Simulation summary

| Crystal | System | Method | Remark | Result |
|---|---|---|---|---|
| indium zinc oxide (amorphous, 1 In per 3 Zn) | O atom (neighbours Zn at 1.85 Å (which has 4 O), Zn at 1.86 Å (4 O), In at 2.02 Å (6 O); 3.45 Å from the defect) at an O vacancy (charge +2; the missing O was bonded to 4 Zn; nearest metals Zn at 2.4 Å, Zn at 2.5 Å, Zn at 2.6 Å, Zn at 2.6 Å and Zn at 3.3 Å), 1 eV broadening, energy scale calibrated to ZnO's measured peak | LAK with a full core hole on r2SCAN geometries | such values missed their lab check; a learned potential made the glass; includes a lasting rearrangement of the glass | X-ray absorption onset E_onset at the O K edge (0.25 Mb criterion) 531.37 eV; O K-edge XAS centroid (528–548 eV) 538.84 eV; 1st peak energy in O K-XANES (of 4 peaks) 534.3 eV; energy of the 2nd of 4 peaks in the O K-edge XANES 536.3 eV; energy position of peak 3 of 4 in the O K-edge absorption spectrum 539.4 eV; X-ray absorption peak energy Ep (O K edge, 4th of 4 peaks) 541.9 eV |
| InGaZnO4 in the amorphous state | O atom (of a hydroxyl; neighbours Zn at 2.04 Å (which has 5 O), Ga at 2.17 Å (6 O), In at 2.32 Å (6 O); H at 0.986 Å; 0.99 Å from the defect) at interstitial H (charge +1; as a hydroxyl; nearest metals Zn at 2.2 Å, In at 2.6 Å, Ga at 2.7 Å, In at 2.8 Å and Ga at 2.9 Å), 1 eV broadening, energy scale calibrated to ZnO's measured peak | r2SCAN with half a core hole | such values missed their lab check; a learned potential made the glass | X-ray absorption onset E_onset at the O K edge (0.25 Mb criterion) 533.60 eV; O K-edge XAS centroid (528–548 eV) 539.85 eV; 1st peak energy in O K-XANES (of 2 peaks) 537.2 eV; energy of the 2nd of 2 peaks in the O K-edge XANES 540.3 eV |
| amorphous In-Ga-Zn oxide (In:Ga:Zn = 1:3:2) | O atom (of those within 4 Å) whose 1s level changes most at an O vacancy (charge 0) | r2SCAN with half a core hole | such values missed their lab check; a learned potential made the glass | average O K-edge XAS onset for the 3 atoms with 1 In and 2 Ga nearest neighbors (σ_abs = 0.25 Mb, 1 eV broadening, calibrated against the measured peak of ZnO) 531.83 eV; site-averaged O K-edge XANES onset energy (3 sites with 1 In, 2 Ga, and 1 Zn nearest neighbors, 0.25 Mb cross-section criterion, 1 eV broadening, energy scale aligned with the measured ZnO peak) 532.01 eV; E_centroid (O K-edge XAS, 528–548 eV, 1 eV broadening, calibrated to expt. ZnO peak, avg. of 16 sites) 538.99 eV; lowest O K-edge XAS centroid among 16 sites (528–548 eV window, 1 eV broadening, aligned to the experimental peak of ZnO) 538.56 eV; O K-edge absorption centroid (528–548 eV, 1 eV broadening, calibrated to the measured ZnO peak, maximum over 16 sites) 539.28 eV; 1-standard-deviation spread in the center of gravity of the O K-edge absorption spectrum over 16 sites 0.22 eV |
| indium gallium oxide (amorphous, 1 In per 1 Ga) | O atom (neighbours In at 2.09 Å (which has 6 O), In at 2.11 Å (6 O), In at 2.24 Å (5 O), In at 2.26 Å (6 O); 3.19 Å from the defect) at an O vacancy (charge +2; the missing O was bonded to 1 In and 2 Ga; nearest metals Ga at 1.9 Å, In at 2.5 Å, Ga at 2.7 Å, In at 3.4 Å and Ga at 3.5 Å), 1 eV broadening, energy scale calibrated to ZnO's measured peak | r2SCAN with half a core hole | such values missed their lab check; a learned potential made the glass; includes a lasting rearrangement of the glass | X-ray absorption onset E_onset at the O K edge (0.25 Mb criterion) 531.58 eV; O K-edge XAS centroid (528–548 eV) 538.50 eV; 1st peak energy in O K-XANES (of 2 peaks) 533.9 eV; energy of the 2nd of 2 peaks in the O K-edge XANES 539.9 eV |
| a-In–Ga–Zn–O with cation ratio In:Ga:Zn = 1:1:2 | O atom (neighbours Ga at 1.80 Å (which has 4 O), Zn at 1.92 Å (4 O), In at 2.08 Å (5 O)), defect-free, quenched sample 2, 1 eV broadening, energy scale calibrated to ZnO's measured peak | r2SCAN with a full core hole | such values missed their lab check; a learned potential made the glass | X-ray absorption onset E_onset at the O K edge (0.25 Mb criterion) 532.15 eV; O K-edge XAS centroid (528–548 eV) 538.43 eV; X-ray energy at which the O K-edge absorption has its only peak 536.7 eV |
| Ga2O3 in the amorphous state | O atom (of a hydroxyl; neighbours Ga at 2.00 Å (which has 6 O), Ga at 2.00 Å (5 O), Ga at 2.32 Å (5 O); H at 1.006 Å; 1.01 Å from the defect) at interstitial H (charge +1; as a hydroxyl; nearest metals Ga at 2.4 Å, Ga at 2.5 Å, Ga at 2.6 Å, Ga at 2.6 Å and Ga at 2.7 Å), 1 eV broadening, energy scale calibrated to ZnO's measured peak | r2SCAN with a full core hole | such values missed their lab check; a learned potential made the glass | X-ray absorption onset E_onset at the O K edge (0.25 Mb criterion) 533.90 eV; O K-edge XAS centroid (528–548 eV) 539.82 eV; 1st peak energy in O K-XANES (of 2 peaks) 535.2 eV; energy of the 2nd of 2 peaks in the O K-edge XANES 538.9 eV |
| indium zinc oxide (amorphous, 1 In per 1 Zn) | O atom (neighbours Zn at 2.00 Å (which has 4 O), Zn at 2.04 Å (4 O), In at 2.11 Å (5 O), In at 2.29 Å (5 O)), defect-free, quenched sample 4, 1 eV broadening, energy scale calibrated to ZnO's measured peak | r2SCAN with a full core hole | such values missed their lab check; a learned potential made the glass | X-ray absorption onset E_onset at the O K edge (0.25 Mb criterion) 531.59 eV; O K-edge XAS centroid (528–548 eV) 538.38 eV; 1st peak energy in O K-XANES (of 3 peaks) 533.4 eV; energy of the 2nd of 3 peaks in the O K-edge XANES 538.3 eV; energy position of peak 3 of 3 in the O K-edge absorption spectrum 540.4 eV |
| In2O3 in the amorphous state | O atom (neighbours In at 2.05 Å (which has 5 O), In at 2.09 Å (5 O), In at 2.17 Å (5 O); 2.78 Å from the defect) at an O vacancy (charge +2; the missing O was bonded to 4 In; nearest metals In at 2.1 Å, In at 2.2 Å, In at 2.9 Å, In at 3.0 Å and In at 3.9 Å), 1 eV broadening, energy scale calibrated to ZnO's measured peak | LAK with a full core hole on r2SCAN geometries | such values missed their lab check; a learned potential made the glass | X-ray absorption onset E_onset at the O K edge (0.25 Mb criterion) 531.18 eV; O K-edge XAS centroid (528–548 eV) 538.21 eV; 1st peak energy in O K-XANES (of 4 peaks) 532.8 eV; energy of the 2nd of 4 peaks in the O K-edge XANES 537.5 eV; energy position of peak 3 of 4 in the O K-edge absorption spectrum 540.1 eV; X-ray absorption peak energy Ep (O K edge, 4th of 4 peaks) 542.5 eV |
| amorphous In-Ga-Zn oxide (In:Ga:Zn = 4:1:1) | O atom (neighbours Zn at 1.92 Å (which has 5 O), In at 2.00 Å (5 O), In at 2.06 Å (6 O)), defect-free, quenched sample 2, 1 eV broadening, energy scale calibrated to ZnO's measured peak | r2SCAN with a full core hole | such values missed their lab check; a learned potential made the glass | X-ray absorption onset E_onset at the O K edge (0.25 Mb criterion) 531.51 eV; O K-edge XAS centroid (528–548 eV) 538.79 eV; 1st peak energy in O K-XANES (of 3 peaks) 533.0 eV; energy of the 2nd of 3 peaks in the O K-edge XANES 535.7 eV; energy position of peak 3 of 3 in the O K-edge absorption spectrum 544.2 eV |
| a-In–Ga–Zn–O with cation ratio In:Ga:Zn = 2:2:1 | O atom (of a hydroxyl; neighbours Ga at 1.91 Å (which has 5 O), Zn at 2.08 Å (5 O); H at 0.971 Å; 0.97 Å from the defect) at interstitial H (charge +1; as a hydroxyl; nearest metals Ga at 2.4 Å, Zn at 2.5 Å, Ga at 2.5 Å, Ga at 2.8 Å and In at 2.9 Å), 1 eV broadening, energy scale calibrated to ZnO's measured peak | r2SCAN with a full core hole | such values missed their lab check; a learned potential made the glass; includes a lasting rearrangement of the glass | X-ray absorption onset E_onset at the O K edge (0.25 Mb criterion) 533.87 eV; O K-edge XAS centroid (528–548 eV) 539.81 eV; 1st peak energy in O K-XANES (of 5 peaks) 536.2 eV; energy of the 2nd of 5 peaks in the O K-edge XANES 539.2 eV; energy position of peak 3 of 5 in the O K-edge absorption spectrum 541.1 eV; X-ray absorption peak energy Ep (O K edge, 4th of 5 peaks) 542.9 eV |
| a-In–Ga–Zn–O with cation ratio In:Ga:Zn = 1:1:4 | O atom (neighbours Zn at 1.92 Å (which has 4 O), Zn at 1.95 Å (4 O), In at 2.15 Å (6 O); 2.3 Å from the defect) at an O vacancy (charge +2; the missing O was bonded to 2 In, 1 Ga and 1 Zn; nearest metals In at 1.9 Å, Zn at 2.0 Å, Ga at 2.4 Å, In at 2.6 Å and Zn at 3.2 Å), 1 eV broadening, energy scale calibrated to ZnO's measured peak | r2SCAN with a full core hole | such values missed their lab check; a learned potential made the glass | X-ray absorption onset E_onset at the O K edge (0.25 Mb criterion) 531.46 eV; O K-edge XAS centroid (528–548 eV) 538.34 eV; 1st peak energy in O K-XANES (of 2 peaks) 533.2 eV; energy of the 2nd of 2 peaks in the O K-edge XANES 541.8 eV |
| amorphous In-Ga-Zn oxide (In:Ga:Zn = 10:1:1) | O atom (neighbours Ga at 1.88 Å (which has 4 O), In at 2.14 Å (5 O), In at 2.40 Å (6 O)), defect-free, quenched sample 4, 1 eV broadening, energy scale calibrated to ZnO's measured peak | r2SCAN with a full core hole | such values missed their lab check; a learned potential made the glass | X-ray absorption onset E_onset at the O K edge (0.25 Mb criterion) 531.50 eV; O K-edge XAS centroid (528–548 eV) 538.18 eV; X-ray energy at which the O K-edge absorption has its only peak 533.9 eV |
| a-In–Ga–Zn–O with cation ratio In:Ga:Zn = 5:1:6 | O atom (neighbours Zn at 1.93 Å (which has 4 O), Zn at 1.94 Å (5 O), Zn at 1.94 Å (4 O), Zn at 2.10 Å (5 O)), defect-free, quenched sample 1, 1 eV broadening, energy scale calibrated to ZnO's measured peak | r2SCAN with half a core hole | such values missed their lab check; a learned potential made the glass | X-ray absorption onset E_onset at the O K edge (0.25 Mb criterion) 532.45 eV; O K-edge XAS centroid (528–548 eV) 538.90 eV; 1st peak energy in O K-XANES (of 3 peaks) 535.3 eV; energy of the 2nd of 3 peaks in the O K-edge XANES 537.6 eV; energy position of peak 3 of 3 in the O K-edge absorption spectrum 541.8 eV |
| a-In–Ga–Zn–O with cation ratio In:Ga:Zn = 4:2:3 | O atom (neighbours Zn at 1.99 Å (which has 4 O), In at 2.20 Å (5 O), In at 2.21 Å (6 O), In at 2.28 Å (6 O)), defect-free, quenched sample 4, 1 eV broadening, energy scale calibrated to ZnO's measured peak | r2SCAN with half a core hole | such values missed their lab check; a learned potential made the glass | X-ray absorption onset E_onset at the O K edge (0.25 Mb criterion) 531.21 eV; O K-edge XAS centroid (528–548 eV) 538.33 eV; 1st peak energy in O K-XANES (of 3 peaks) 533.0 eV; energy of the 2nd of 3 peaks in the O K-edge XANES 535.1 eV; energy position of peak 3 of 3 in the O K-edge absorption spectrum 537.4 eV |
| indium gallium oxide (amorphous, 3 In per 1 Ga) | O atom (neighbours Ga at 1.82 Å (which has 4 O), Ga at 1.91 Å (5 O), In at 2.15 Å (6 O)), defect-free, quenched sample 4, 1 eV broadening, energy scale calibrated to ZnO's measured peak | r2SCAN with a full core hole | such values missed their lab check; a learned potential made the glass | X-ray absorption onset E_onset at the O K edge (0.25 Mb criterion) 532.43 eV; O K-edge XAS centroid (528–548 eV) 538.74 eV; 1st peak energy in O K-XANES (of 2 peaks) 534.4 eV; energy of the 2nd of 2 peaks in the O K-edge XANES 537.7 eV |
| a-In–Ga–Zn–O with cation ratio In:Ga:Zn = 5:1:3 | O atom (neighbours In at 2.09 Å (which has 5 O), In at 2.11 Å (5 O), In at 2.15 Å (5 O); 1.93 Å from the defect) at an O vacancy (charge +2; the missing O was bonded to 4 In; nearest metals In at 2.1 Å, In at 2.4 Å, In at 2.5 Å, In at 2.6 Å and Zn at 3.7 Å), 1 eV broadening, energy scale calibrated to ZnO's measured peak | r2SCAN with a full core hole | such values missed their lab check; a learned potential made the glass | X-ray absorption onset E_onset at the O K edge (0.25 Mb criterion) 531.08 eV; O K-edge XAS centroid (528–548 eV) 538.21 eV; 1st peak energy in O K-XANES (of 3 peaks) 532.7 eV; energy of the 2nd of 3 peaks in the O K-edge XANES 536.3 eV; energy position of peak 3 of 3 in the O K-edge absorption spectrum 540.7 eV |
| a-In–Ga–Zn–O with cation ratio In:Ga:Zn = 2:1:1 | O atom (of a hydroxyl; neighbours In at 2.17 Å (which has 5 O), In at 2.29 Å (6 O), In at 2.37 Å (6 O); H at 0.986 Å; 0.99 Å from the defect) at interstitial H (charge +1; as a hydroxyl; nearest metals In at 2.5 Å, Ga at 2.7 Å, In at 2.7 Å, In at 2.8 Å and In at 3.1 Å), 1 eV broadening, energy scale calibrated to ZnO's measured peak | r2SCAN with half a core hole | such values missed their lab check; a learned potential made the glass | X-ray absorption onset E_onset at the O K edge (0.25 Mb criterion) 533.13 eV; O K-edge XAS centroid (528–548 eV) 539.83 eV; 1st peak energy in O K-XANES (of 3 peaks) 535.2 eV; energy of the 2nd of 3 peaks in the O K-edge XANES 540.2 eV; energy position of peak 3 of 3 in the O K-edge absorption spectrum 546.3 eV |
| amorphous In-Ga-Zn oxide (In:Ga:Zn = 1:2:1) | O atom (neighbours Ga at 1.87 Å (which has 5 O), Zn at 1.97 Å (3 O), Zn at 2.04 Å (4 O), In at 2.40 Å (6 O); 2.4 Å from the defect) at an O vacancy (charge 0; the missing O was bonded to 1 Ga and 3 Zn; nearest metals Zn at 1.5 Å, Zn at 1.6 Å, Zn at 1.6 Å, Ga at 2.7 Å and In at 3.5 Å), 1 eV broadening, energy scale calibrated to ZnO's measured peak | r2SCAN with half a core hole | such values missed their lab check; a learned potential made the glass | X-ray absorption onset E_onset at the O K edge (0.25 Mb criterion) 532.24 eV; O K-edge XAS centroid (528–548 eV) 539.00 eV; 1st peak energy in O K-XANES (of 3 peaks) 535.0 eV; energy of the 2nd of 3 peaks in the O K-edge XANES 539.0 eV; energy position of peak 3 of 3 in the O K-edge absorption spectrum 542.6 eV |
| a-In–Ga–Zn–O with cation ratio In:Ga:Zn = 3:1:2 | O atom (neighbours In at 2.03 Å (which has 5 O), In at 2.05 Å (6 O), In at 2.08 Å (6 O)), defect-free, quenched sample 3, 1 eV broadening, energy scale calibrated to ZnO's measured peak | LAK with a full core hole on r2SCAN geometries | such values missed their lab check; a learned potential made the glass | X-ray absorption onset E_onset at the O K edge (0.25 Mb criterion) 531.72 eV; O K-edge XAS centroid (528–548 eV) 538.40 eV; 1st peak energy in O K-XANES (of 3 peaks) 533.7 eV; energy of the 2nd of 3 peaks in the O K-edge XANES 539.0 eV; energy position of peak 3 of 3 in the O K-edge absorption spectrum 544.8 eV |